Crystal, Space group, System, observed, Method, Remark, Computed E_g [eV]
SnSi2, I41/amd, -, -, PBEsol, -, 0.00
ordered Al0.5Ga0.5As, P3m1, 4 + 4 superlattice, -, PW91, -, 0.66
ordered In0.5Ga0.5Se0.5S0.5, P21, 2 + 2 superlattice, -, HSE06@PBE, "doubtful: the k-points may have missed a band edge, or a crossing of bands", 1.83
ordered Cs0.5Na0.5Au, P4/mmm, -, -, r2SCAN, -, 0.00
PtSSe, -, "sheet, two layers, parallel, S over Pt", -, RPBE, -, 0.83
ordered In0.5Ga0.5S, -, 2D sheet, -, HSE06@PBE, -, 2.84
ordered Ge0.5Sn0.25Si0.25O2, P1, 2 + 2 superlattice, -, HSE03, -, 4.49
ZrNBr, -, "2D sheet, two layers, parallel, Br over N", -, PBE+D3(BJ), -, 1.56
Zn2SeTe, P3m1, -, "ZnSe0.5Te0.5 (alloy, F-43m): band gap = 2.12 eV", HSEsol, -, 1.44
ordered In0.5Ga0.5Te, -, "2D sheet, two layers, turned 180°, Te over In", -, PBE+D3(BJ), -, 0.81
ordered Sc0.5In0.5N, P3m1, 1 + 1 superlattice, -, HSEsol, -, 2.47
ordered Al0.5In0.5GaNAs, Pc, 2 + 2 superlattice, -, WC, -, 0.00